Calculated properties

Compound, Space group, Case, Functional, Longest center-to-vertex distance in the K coordination polyhedron [Å], Strain perpendicular to the (010) plane [%]
KLi2F3, Immm, -1.6% biaxial strain in the (010) plane, hybrid DFT (HSE06), 3.418, 1.579